DFT results

When iron at an interstitial site in 4H-carborundum (4H structure, charge-neutral, spin moment 2 μ_B) is calculated with DFT (PBEsol) (remark: from a small supercell, whose images affect the defect strongly; rough, as its distortion may be an artifact of one k-point), the Fe self-force constant along the softest principal axis is 13.6 eV/Å², the middle eigenvalue of the on-site force-constant matrix of Fe is 19.7 eV/Å² and the on-site spring constant k_max of iron in the direction of greatest stiffness is 22.5 eV/Å².